Task: estimate the DFT (r2SCAN) result for orthorhombic Mg₅In₂ (Cmcm, #63).
Answer: N(EF) 0.36 per eV per atom

Task: estimate the DFT (r2SCAN) result for cubic ordered Ba₀.₅Sr₀.₅Ag (Fm3̄m, #225).
Answer: bulk modulus 28 GPa

Task: estimate the r²SCAN+rVV10 shifted to the HSE06 gap result for Cd3AsI2Cl (Pm).
Answer: calculated absorption onset relative to the band gap 0.12 eV, lowest photon energy with direct absorption coefficient α_dir ≥ 10 μm⁻¹ 3.02 eV, absorption coefficient at 589 nm from direct transitions 2.3 per μm and ideal solar cell efficiency η (thickness L = 0.5 μm, direct absorption) 23.9 %

Q: What does DFT (r2SCAN) give for monoclinic TlHgVO₅ (C2/c, #15)?
A: The shortest V–O bond length is 1.70 Å, the shortest Hg–O bond length is 2.07 Å and the shortest Tl–O bond length is 2.12 Å.

Task: estimate the DFT (r2SCAN) result for cubic CrMnCoSi (F4̄3m, #216).
Answer: mean atomic volume 11.7 Å^3/atom

Q: What does DFT (r2SCAN) give for WAlGe (F222)?
A: The interband contribution to ε2 at 3 eV is 15 and the interband contribution to ε2 at 5 eV is 19.

Task: estimate the r²SCAN+U result for cubic CaCu₃Co₄O₁₂ (Im3̄, #204).
Answer: unscreened free-electron (Drude) plasma energy 1.38 eV, absorptance averaged over the solar spectrum in the opaque limit 69 %, daylight transmission at 10 nm thickness 43 % and ⟨ε2^inter⟩ (800–2500 nm) 1.8

Q: What does hybrid DFT (HSE06) give for orthorhombic LaMg₂NbN₄ (Pmn2₁, #31)?
A: The calculated Eg^dir is 3.75 eV and the calculated energy gap including spin-orbit interaction is 3.49 eV.

Q: What does r²SCAN shifted to the HSE06 gap with spin–orbit coupling give for monoclinic ordered PbBr₁.₅Cl₀.₅ (C2/m, #12)?
A: The lowest photon energy with direct absorption coefficient α_dir ≥ 1 μm⁻¹ is 3.31 eV, the calculated absorption onset relative to the band gap is 0.08 eV, the lowest photon energy with direct absorption coefficient α_dir ≥ 10 μm⁻¹ is 3.71 eV, the absorption coefficient at 589 nm from direct transitions is 0.00 per μm and the ideal solar cell efficiency η (thickness L = 0.5 μm, direct absorption) is 2.1 %.

Q: What does DFT (r2SCAN) give for orthorhombic ScMn₆Sn₄Ge₂ (Amm2, #38)?
A: The shortest Mn–Ge bond length is 2.57 Å, the shortest Mn–Sn bond length is 2.77 Å and the shortest Sc–Sn bond length is 2.89 Å.

Q: What does DFT (r2SCAN) give for Ag5In4 (P-1)?
A: The elastic stiffness constant C24 is -7.8 GPa, the elastic stiffness constant C25 is -1.5 GPa, the elastic stiffness constant C26 is -4.2 GPa, the elastic stiffness constant C34 is -12.2 GPa, the elastic stiffness constant C35 is -2.4 GPa and the elastic stiffness constant C36 is 1.3 GPa.

Task: estimate the DFT (r2SCAN) result for rhombohedral Ca₃Pt₇Al₂ (R3̄m, #166) (remark: metallic, and in good metals electrons carry most of the heat).
Answer: K/G 2.28, longitudinal speed of sound 4.38 km/s, transverse sound velocity 2.30 km/s, average elastic wave velocity vm 2.57 km/s, Debye temperature 291 K and κL,min 0.72 W m⁻¹ K⁻¹